First-principles data

At the GGA-PBEsol level, the (101) surface plane of barium cobalt arsenide BaCo2As2 (space group I4/mmm) (3.7 Å film) shows a DOS within ~0.2 eV of EF of 0.999 states/eV per atom and a spin polarization near the Fermi level of -60.74 %.
At the GGA-PBE level, the (100) surface plane of titanium tantalum silicide TiTaSi2 (space group Immm) (7.1 Å film) shows a workfunction of 4.02 eV.
According to GGA-PBE, the (001) surface of CeFeNiSi (space group Cmcm) (6.0 Å film) (remark: doubtful) has an average nearest-neighbour interatomic distance of 2.417 Å, a film thickness (nucleus to nucleus) of 4.114 Å and a shortest interatomic distance d_min of 2.242 Å.
At the PBE+D3(BJ) level, a nanosheet of ZrSSe (space group P3m1) (5 layers) shows a me* of 0.44 m_0.